[r2SCAN+rVV10] wz-Zn0.67Mg0.33O with Ce and compensating vacancies on 2.08% and 2.08% of the cation lattice sites, respectively, zero stress, single Zn30Mg16CeO48 SQS, homogeneous polarization switching via the nonpolar h-BN-like phase (remark: not checked against measurements): energy of the reversed state relative to the start, with the dopants left in place = 0.8 meV per formula unit, spontaneous polarization (half the charge switched along c) = 85.4 μC/cm²
[rev-vdW-DF2] (0001)-oriented β-Si3N4 with 6.0 NH2 and 6.0 NH surface species per nm², band of the skeletal bend at CH bonded to two C (the 2nd highest in wavenumber of 3 such; one mode per cell) at the reacting site after the step N-H* + SiPh(OMe)3 → N-SiPh(OMe)2* + MeOH, cell covering 1.5 square nanometres (remark: such values missed their lab check in r2SCAN+rVV10; the product may have lower forms): harmonic wavenumber = 614 cm-1